r2SCAN+D3(BJ) gives the tin zinc oxide Sn5ZnO6 (Pmm2) (uniaxially strained by -2% along [010]) a unit-cell parameter a of 3.859 angstrom, a unit-cell edge length b of 11.20 angstrom, a lattice constant c of 4.752 angstrom, a volumetric mass density of 6.104 g/cm^3, a nearest-neighbor distance averaged over all atoms of 2.127 angstrom and a minimum first-shell coordination distance d_min of Zn of 1.996 angstrom. PBEsol predicts that CdCO (I212121) (+3% biaxial strain in the (001) plane) has a unit-cell parameter a of 3.838 angstrom, a lattice constant c of 8.427 angstrom, a volumetric mass density of 4.353 g/cm^3, a nearest-neighbor distance averaged over all atoms of 1.680 angstrom, a minimum first-shell coordination distance d_min of C of 1.432 angstrom and a maximum first-shell C–neighbour separation r_max of 1.432 angstrom. PBEsol gives ordered HgSe0.25Te0.75 (P-4m2) a unit-cell parameter a of 4.562 angstrom, a lattice constant c of 12.75 angstrom, a volumetric mass density of 7.907 g/cm^3 and a nearest-neighbor distance averaged over all atoms of 2.769 angstrom. PBEsol gives Mg4ZrTiO8 (C2/m) (+3% uniaxial strain along [001]) a unit-cell parameter a of 10.50 angstrom, a unit-cell edge length b of 5.988 angstrom, a lattice constant c of 6.317 angstrom, a volumetric mass density of 3.798 g/cm^3, a nearest-neighbor distance averaged over all atoms of 1.996 angstrom and a minimum first-shell coordination distance d_min of O of 1.936 angstrom.